Within r2SCAN, monoclinic Zn₆TeS₄Se [Cm] is found to have a lowest optical-branch frequency at the BZ center (negative for an imaginary mode) of 61.20 cm⁻¹, an ε∞ (isotropic average) of 5.981 and a n_avg (long-wavelength limit, mean over directions) of 2.446.
cubic AlNi₃ [Fm-3m] was studied in PET-OMat-S (machine-learned potential), where its lowest optical-branch frequency at the BZ center (negative for an imaginary mode) equals 185.8 cm⁻¹.
Within HSE06, Ba4AuZn [P4/mmm] is found to have a lowest optical-branch frequency at the BZ center (negative for an imaginary mode) of 20.71 cm⁻¹.
rhombohedral Al₄Ag [R-3m] was studied in EAM (force field), where its lowest optical-branch frequency at the BZ center (negative for an imaginary mode) equals 57.25 cm⁻¹.
tetragonal AlLuY₂O [P4/mmm] (at 5 GPa) was studied in HSE06, where its lowest optical-branch frequency at the BZ center (negative for an imaginary mode) equals 127.7 cm⁻¹.
hexagonal Co₃YB₂ [P6/mmm] (at 5 GPa) was studied in r2SCAN, where its lowest optical-branch frequency at the BZ center (negative for an imaginary mode) equals 174.0 cm⁻¹.
Within PET-MAD-S 1.6 (machine-learned potential), monoclinic Co₄LuY₃ [Cm] (at 2.5 GPa) is found to have a lowest optical-branch frequency at the BZ center (negative for an imaginary mode) of 87.94 cm⁻¹.
Within r2SCAN, rhombohedral ZnHf₂N [R-3m] (+2.4% biaxial strain in the (0001) plane) is found to have a lowest optical-branch frequency at the BZ center (negative for an imaginary mode) of 109.9 cm⁻¹.
Within PBEsol, TiZnBi [I4/mmm] is found to have a lowest optical-branch frequency at the BZ center (negative for an imaginary mode) of 66.43 cm⁻¹.
orthorhombic Cu₂SiS₃ [Imm2] (on the lattice of Cu2GeS3) was studied in PBEsol, where its lowest optical-branch frequency at the BZ center (negative for an imaginary mode) equals 75.49 cm⁻¹.
cubic GaCa₃O [Pm-3m] (+0.8% biaxial strain in the (001) plane) was studied in HSEsol (remark: doubtful), where its lowest optical-branch frequency at the BZ center (negative for an imaginary mode) equals 109.3 cm⁻¹.
tetragonal AlAg₅ [P4/mmm] was studied in EAM (force field), where its lowest optical-branch frequency at the BZ center (negative for an imaginary mode) equals 51.51 cm⁻¹.
Within r2SCAN, rhombohedral GaAlLa₂O₆ [R-3] is found to have a lowest optical-branch frequency at the BZ center (negative for an imaginary mode) of 40.59 cm⁻¹.
orthorhombic IrV [Pmma] was studied in PBEsol, where its lowest optical-branch frequency at the BZ center (negative for an imaginary mode) equals 75.11 cm⁻¹.
3R-MoSe₂ [R3m] was studied in HSE06+D3, where its lowest optical-branch frequency at the BZ center (negative for an imaginary mode) equals 177.8 cm⁻¹.
Within r2SCAN, Ru5Ni [P-6m2] (at 20 GPa) is found to have a lowest optical-branch frequency at the BZ center (negative for an imaginary mode) of 89.36 cm⁻¹.
Within HISS, C15 V₂Ta (-3% uniaxial strain along [110]) is found to have a lowest optical-branch frequency at the BZ center (negative for an imaginary mode) of 111.8 cm⁻¹.
Within MACE-MPA-0 (machine-learned potential), tetragonal RuNiSrGe₂ [I-4m2] (+3% biaxial strain in the (001) plane, other dimensions held) is found to have a lowest optical-branch frequency at the BZ center (negative for an imaginary mode) of 98.33 cm⁻¹.
Within PBEsol, monoclinic HgCdSr₄As₄ [Cm] (+1% biaxial strain in the (001) plane) is found to have a lowest optical-branch frequency at the BZ center (negative for an imaginary mode) of 49.51 cm⁻¹.
monoclinic Ga₂Cu₂SeSTe₂ [C2] was studied in MACE-MPA-0+D3(BJ) (machine-learned potential), where its lowest optical-branch frequency at the BZ center (negative for an imaginary mode) equals 56.17 cm⁻¹.
Within r2SCAN, rhombohedral ZnPdLa₂O₆ [R-3] is found to have a lowest optical-branch frequency at the BZ center (negative for an imaginary mode) of 48.41 cm⁻¹.
Rb2YBiS4 [P2/m] (at 4 GPa) was studied in PET-OMat-S (machine-learned potential), where its lowest optical-branch frequency at the BZ center (negative for an imaginary mode) equals 57.23 cm⁻¹.
tetragonal Co₄CuFeSc₂C₂ [I4/mmm] (at 8 GPa) was studied in r2SCAN, where its lowest optical-branch frequency at the BZ center (negative for an imaginary mode) equals 77.80 cm⁻¹.
Within r2SCAN, trigonal Hg₃Cd₄MgS₈ [P3m1] is found to have a lowest optical-branch frequency at the BZ center (negative for an imaginary mode) of 16.42 cm⁻¹, a mean phonon thermal conductivity κph at a temperature of 300 K of 2.221 W/(m·K), a κ_lat ⊥ c at 300 K of 2.795 W/(m·K), a c-axis component of the lattice thermal conductivity tensor at 300 K of 1.074 W/(m·K) and an average κL at 300 K (isotopically pure) of 2.271 W/(m·K).